Simulation summary

[PBE+U] CdCr2Si2O8 (P-3c1, #165): heat of formation = -2.41 eV per atom
[GGA-PBEsol] Ti7Cu (I4/mmm, #139): heat of formation = 0.02 eV per atom
[GGA-PBEsol] MgHg3Te4 (Amm2, #38): heat of formation = -0.32 eV per atom
[SevenNet-l3i5+D3(BJ) (machine-learned potential)] Hf2Te3SeCl4 (Cm): heat of formation = -1.23 eV per atom
[GGA-PBEsol] Ca6TaSO7 (F-43m, #216): heat of formation = -2.76 eV per atom
[SevenNet-0+D3(BJ) (machine-learned potential)] Sr2ZnO3 (P-3m1, #164): heat of formation = -2.29 eV per atom
[BEEF-vdW] Ir3InB (R-3m, #166) (remark: doubtful: it includes the strain energy of another functional's geometry): heat of formation = -0.13 eV per atom
[rev-vdW-DF2] VSnTiS6 (Cm): heat of formation = -0.94 eV per atom